First-principles data

| Compound | Symmetry | Case | Method | Remark | Ionisation energy [eV] | observed |
|---|---|---|---|---|---|---|
| Sn2Ge2S5Se3 | - | sheet | DFT (PBEsol) | doubtful | 5.9 | - |
| hexagonal diamond tin | P6$_3$/mmc | (10$\bar{1}$0) surface, film thickness: 4.0 Å, termination: H | DFT (PBEsol) | - | 4.8 | - |
| ordered CuIn$_{0.5}$Al$_{0.5}$O$_2$ | P$\bar{3}$m1 | (11$\bar{2}$0) surface, d$_{slab}$ = 4.6 Å | DFT (PBEsol) | - | 4.5 | - |
| Nb2O5 | Pmmn | (010) surface, 19.3 Å film | DFT (PBE) | - | 5.7 | Nb2O5 (phase not stated): ionisation energy 7.79 eV |
| M'-YTaO4 | P2/c | (010) surface, 10.8 Å film | DFT (PBEsol) | - | 7.6 | - |
| ordered W$_{0.5}$Mo$_{0.5}$SSe | Cm | two-dimensional crystal, 1 monolayer | vdW-DF | - | 5.7 | - |
| AlTaO4 | Pbcn | (010) surface, 11.4 Å film | PBE0@PBE | - | 8.7 | - |
| LaSbTe | P4/nmm | (101) surface, d$_{slab}$ = 7.9 Å | DFT (LDA) | - | 5.2 | - |